Crystal	Space group	Case	Method	Remark	Result
aqueous cleavage of the Si-N bond of Si(NH2)3-NHSiH3 (a cluster model of silicon nitride) by HO2⁻ (keeping its O-O bond)	-	associative pathway, 3 additional explicit waters, etchant concentration 1 mol/L	ωB97M-V/C-PCM//B3LYP-D4	this method missed its lab check; in ωB97M-V/SMD it lies below a neighboring minimum, so is no barrier from that side	relative Gibbs energy of TS3 (Si-N scission and H transfer, 25 °C, separated reactants = 0) 61.0 kJ/mol
the gas-phase abstraction Cu(dmap)2 + H → Cu(CH3N(CH2)CH2CH(CH3)O)(dmap) + H2	-	dmap: 1-dimethylamino-2-propoxide	transition-state theory with Eckart tunneling on ωB97M-V//ωB97X-D3(BJ)	not checked against measurements; spin-contaminated	base-10 logarithm of the limiting high-pressure rate constant k_∞ in cm³ molecule⁻¹ s⁻¹ at 100 °C -16.2; base-10 logarithm of the limiting high-pressure rate constant k_∞ in cm³ molecule⁻¹ s⁻¹ at 200 °C -15.1; base-10 logarithm of the limiting high-pressure rate constant k_∞ in cm³ molecule⁻¹ s⁻¹ at 300 °C -14.4; base-10 logarithm of the limiting high-pressure rate constant k_∞ in cm³ molecule⁻¹ s⁻¹ at 400 °C -13.9
α-As2Te3	-	Ru in an interstitial position	DD-RSH-CAM	a lower state may be missing; a further charge may be stable; this method missed its lab check	most positive thermodynamically stable charge state 2 e; minimum stable charge state 0.00 e
gas-phase reaction W(NMe2)6 → W(NMe2)5 + NMe2	-	-	a collision-limit estimate on ωB97M-V//PBE0-D3(BJ)	not checked against measurements	upper-limit estimate of log10(k_∞ / s⁻¹) at T = 200 °C -1.3; upper-limit estimate of log10(k_∞ / s⁻¹) at T = 300 °C 2.7; upper-limit estimate of log10(k_∞ / s⁻¹) at T = 400 °C 5.4
(100) face of bare copper	-	ordered monolayer of the phosphonic acid C12H27O3P (R-PO(OH)2 → RPO3* + H2, R = dodecyl), areal density 5.26 nm⁻², 2-molecule supercell	rev-vdW-DF2	this kind of calculation missed its lab check	film thickness from the topmost atom of the uncoated substrate to the topmost atom of the monolayer, ignoring hydrogen 16.0 Å
Co	P6_3/mmc, #194	freestanding [0001]-oriented nanowire, 0.58 nm in diameter,, 10 atoms per period	r2SCAN on rescaled PBEsol geometries	a lower magnetic state may have been missed; another spin state competes	max. site magnetic moment 2.07 Bohr magnetons; minimum atomic magnetic moment m_min (negative when opposite to the largest moment) 1.96 Bohr magnetons; signed sum of atomic magnetic moments in the 10-atom cell 20.28 Bohr magnetons
RP Ca3Sn2O7	-	stress-free, space group Cmc21, the ideal Ruddlesden-Popper cell's axes a ≤ b, single domain at 0 K and fixed strain	LDA	not checked against measurements	static k-value in the a direction 13.8; static relative permittivity along the b axis 13.8; static dielectric tensor component ε_cc 14.5
bare tungsten(110)	-	reaction Hf(NMe2)4 → Hf(NMe2)3* + NMe2* (Hf(NMe2)4 = tetrakis(dimethylamido)hafnium) at a full inhibitor layer of benzaldehyde (bound by benzaldehyde → C7H5O* + ½ H2; 2.0 per nm²), 1.48 nm² supercell, gas pressure 10 Pa	transition-state theory on rev-vdW-DF2//r2SCAN+rVV10	not checked against measurements; from a constrained structure, not a true saddle; the inhibitors move aside, over an unknown barrier; with estimated vibrations	log10 k_fwd (k_fwd in s⁻¹, adsorbed reactant) at 250 °C 2.0